YBi₂Cu₃O₃Se₃ (No. 59) was studied in r2SCAN, where its magnetization M equals 0.00 μB/atom.
Within r2SCAN+rVV10, Lu₂SeS₂ (No. 152) is found to have a magnetization M of 0.00 μB/atom.
(NH₄)₃RbSn₄Cl₁₂ (No. 1) was studied in r2SCAN, where its magnetization M equals 0.00 μB/atom.
Within HSE06, LiInSn2N4 (I-42m) is found to have a magnetization M of 0.00 μB/atom.
Within r2SCAN, Hf₂NiSi₄SbTe (No. 65) is found to have a magnetization M of 0.00 μB/atom.
TiSi₃₁C₃₂ (No. 215) was studied in r2SCAN+rVV10, where its magnetization M equals 0.00 μB/atom.
Within r2SCAN, NiPd₂GaSi₂ (No. 62) is found to have a magnetization M of 0.00 μB/atom.
Within r2SCANh, Mg₂₄IrMo₆ReN₃₂ (No. 8) is found to have a magnetization M of 0.00 μB/atom.
Rh₂Sn₃S₃ (No. 148) was studied in r2SCAN+rVV10, where its magnetization M equals 0.00 μB/atom.
TiVO₄ (No. 28) was studied in HSE06 (remark: the magnetic order is undecided), where its magnetization M equals 0.17 μB/atom.
SnRuTe (P21/c) was studied in r2SCAN+rVV10, where its magnetization M equals 0.00 μB/atom.
Within PBEsol, Th2GeTe (R-3m) is found to have a magnetization M of 0.00 μB/atom.
Within r2SCAN+rVV10, La₃AgSiSe₇ (No. 173) is found to have a magnetization M of 0.00 μB/atom.
Within r2SCAN, Rh₂TaIn (No. 139) is found to have a magnetization M of 0.00 μB/atom.
NaTiTa₂N₄ (No. 166) was studied in r2SCAN, where its magnetization M equals 0.00 μB/atom.
MnAl₂SnN₄ (No. 82) was studied in r2SCAN, where its magnetization M equals 0.00 μB/atom.
KZn7Pd7VF48 (P1) was studied in r2SCAN0, where its magnetization M equals 0.00 μB/atom.
ZnV₃O₈ (No. 15) was studied in r2SCAN+U, where its magnetization M equals 0.08 μB/atom.
tetradymite-type Sb₂Te₂Se was studied in optB86b-vdW, where its magnetization M equals 0.00 μB/atom.
Within r2SCAN, LaY2CoNiZnSi5S (Pmmn) is found to have a magnetization M of 0.00 μB/atom.
KHf4Ta2Sb3S18 (C2/m) was studied in r2SCAN, where its magnetization M equals 0.00 μB/atom.
Within r2SCAN, half-Heusler FeNiSb is found to have a magnetization M of 0.00 μB/atom. Measurements on it find a saturation moment per atom of 0.787 μB (C1_b half-Heusler).
Within r2SCAN, SrMgB₂O₅ (No. 1) is found to have a magnetization M of 0.00 μB/atom.
Within r2SCAN, Cu₃AsSe₂S₂ (No. 5) is found to have a magnetization M of 0.00 μB/atom.
HfSn₄O₁₀ (No. 51) was studied in r2SCAN, where its magnetization M equals 0.00 μB/atom.
BeSiB₂ (No. 131) was studied in r2SCAN, where its magnetization M equals 0.00 μB/atom.
Lu₂Hf₃ (No. 11) was studied in r2SCAN, where its magnetization M equals 0.00 μB/atom.
TaNi₂Pd (No. 11) was studied in r2SCAN, where its magnetization M equals 0.00 μB/atom.
NiTi11O24 (C2/m) was studied in r2SCAN, where its magnetization M equals 0.00 μB/atom.
MgHgSn2P2 (P-3m1) was studied in r2SCAN+rVV10, where its magnetization M equals 0.00 μB/atom.
Zr15Ni16Sn14Sb2 (Fmm2) was studied in r2SCAN, where its magnetization M equals 0.00 μB/atom.
Within r2SCAN, CsRh3O6 (Cm) (remark: the magnetic order is undecided) is found to have a magnetization M of 0.00 μB/atom.